First-principles data

Task: estimate the r2SCAN result for a tetragonal Nb8Co(100) slab (I4/mmm) (4.8 Å film) (remark: doubtful: the cells may be in different spin or electronic states, so their differences needn't come from the stated change).
Answer: E_surf 2.49 J/m^2

Task: estimate the TASK result for hexagonal BaSi4O9 (P-6c2).
Answer: median optical transition energy 16.04 eV

Task: estimate the N12 result for a hexagonal BaCuSb(11-20) slab (P63/mmc) (4.5 Å film).
Answer: theoretical minimum vertical band gap 1.006 eV

Task: estimate the rVV10 result for a neutral Se vacancy defect (VSe) in hexagonal ZrSSe (P63mc) (24-atom cell) (remark: doubtful: the moment doesn't fit the electron count, so bands are partly filled on this k-mesh).
Answer: net spin magnetisation per cell 1.755 μB and maximum spin magnetic moment on a single atom 0.228 μB

Q: What does HSE06 give for monoclinic Tl3CdSb (P21/m)?
A: The average volume per atom is 28.9 Å³ per atom.

Q: What does TASK give for hexagonal Mg14MnGa (P-6m2)?
A: The DOS within ~0.4 eV of E_F is 0.327 states/eV per atom, the electron spin polarization in an energy window around E_F is -17.01 % and the maximum spin magnetic moment on a single atom is 4.352 μB.

Q: What does PBEsol give for a tetragonal Y2Au2Bi(100) slab (P4/mbm) (11.8 Å film)?
A: The workfunction is 3.64 eV.

Task: estimate the PBEsol result for tetragonal Hf8Co4Cu3Rh (I4/mmm).
Answer: formation enthalpy -0.34 eV per atom

Q: What does PBEsol give for Rh substituting for Pt (next to 12 Pt) in Pt7Cu (Fm-3m) (1 in 28)?
A: The DOS within ~0.4 eV of E_F is 1.171 states/eV per atom.

Q: What does optB88-vdW give for an orthorhombic LiO3(010) slab (Imm2) (7.5 Å film)?
A: The DOS within ~0.2 eV of E_F is 0.204 states/eV per atom.

Q: What does r2SCAN give for a neutral Y self-interstitial (Y_i) in monoclinic Y2CuSe (P21/m) (32-atom cell)?
A: The maximum host-atom displacement is 1.288 Å.

Q: What does SCAN+rVV10 give for rhombohedral La8Rh3Co (R-3m)?
A: The DOS within ~0.4 eV of E_F is 0.919 states/eV per atom.

Task: estimate the optB86b-vdW result for Hg substituting for Al in BiAlO3 (P4mm) (1 in 8) (remark: doubtful).
Answer: net spin magnetisation per cell 0.017 μB and maximum spin magnetic moment on a single atom 0.001 μB

Task: estimate the PBEsol+DMFT result for S substituting for Se (SSe) in tetragonal RbCo2Se2 (I4/mmm) (1 in 10).
Answer: long-time d-shell moment in the paramagnet (maximum over sites) 0.687 μB and highest instantaneous on-site magnetic moment of the d electrons 1.589 μB

Task: estimate the r2SCAN result for cubic ScCu5 (F-43m).
Answer: formation enthalpy -0.17 eV per atom

Task: estimate the BEEF-vdW result for an orthorhombic URuB4(010) slab (Cmmm) (14.0 Å film).
Answer: DOS within ~0.2 eV of E_F 1.070 states/eV per atom

Q: What does OFR2 give for tetragonal Ni9Si2Sb (P4/mmm) (remark: doubtful: the average over energy may be far from the value at the Fermi level itself, and can even change the other way)?
A: The DOS within ~0.4 eV of E_F is 0.614 states/eV per atom.

Q: What does r2SCAN give for the (100) surface of SrMg2Ir2 (I4/mmm) (10.9 Å film)?
A: The theoretical energy band gap is 0.00 eV.

Task: estimate the HSE06 result for Ca substituting for Na (CaNa) in monoclinic K2NaInBr4 (P2/m) (1 in 4).
Answer: theoretical widest band gap in the vicinity of the Fermi level 3.338 eV, theoretical energy gap between occupied and unoccupied states 0.000 eV, net spin magnetisation per cell 1 μB and maximum spin magnetic moment on a single atom 0.074 μB

Task: estimate the HSE06 result for orthorhombic TaWMo2 (Imm2).
Answer: DOS within ~0.4 eV of E_F 0.361 states/eV per atom

Q: What does CAM-B3LYP give for a neutral Mg vacancy (site 2 of 2) in Mg2CdTeO6 (R3) (40-atom cell)?
A: The theoretical widest band gap in the vicinity of the Fermi level is 3.854 eV, the theoretical energy gap between occupied and unoccupied states is 2.636 eV, the net spin magnetisation per cell is 2 μB and the maximum spin magnetic moment on a single atom is 0.498 μB.

Q: What does PBEsol give for orthorhombic Au2In2Bi (Cmc21) (remark: without LO-TO splitting)?
A: The highest optical phonon frequency at Γ is 141 1/cm.

Task: estimate the MS-B86bl result for a monoclinic CaMg2Cu2(010) slab (C2/m) (8.1 Å film).
Answer: workfunction 3.35 eV

Task: estimate the HSE06+D3(BJ) result for a neutral Se vacancy defect (VSe) (site 1 of 4) in triclinic Sn3PtS4Se4 (P1) (24-atom cell).
Answer: theoretical widest band gap in the vicinity of the Fermi level 1.257 eV and theoretical energy gap between occupied and unoccupied states 1.257 eV